DFT results

Fe2K3Cl8 (P-1) by r²SCAN+U+rVV10 → n(K 3p) per atom summed over filled states 6.0, occupied K 3p band centre relative to EF -13.16 eV, n(Fe 3d) per atom summed over filled states 6.0, occupied Fe 3d band centre relative to EF -5.62 eV, n(Cl 3p) per atom summed over filled states 5.7, occupied Cl 3p band centre relative to EF -3.05 eV
PtMnLi4O6 (C2) by r²SCAN+U → n(Mn 3d) per atom summed over filled states 4.8, DOS-weighted average of E − E_VBM over occupied Mn 3d states -4.34 eV, n(Pt 5d) per atom summed over filled states 7.7, DOS-weighted average of E − E_VBM over occupied Pt 5d states -3.72 eV, n(O 2p) per atom summed over filled states 5.1, DOS-weighted average of E − E_VBM over occupied O 2p states -3.30 eV